{"compound": "ordered YSi0.5Ge0.5", "space_group": "C2/m, No. 12", "system": "(4+4) SL", "method": "DFT-r2SCAN", "mean distance from Si to its 2 nearest neighbours [Å]": 2.507, "mean distance from Ge to its 2 nearest neighbours [Å]": 2.671}